Simulation summary

| Formula | Space group | Method | Calculated bandgap energy [eV] |
|---|---|---|---|
| Cd2BaCs2Te4 | C2/m, monoclinic | ωB97X | 6.24 |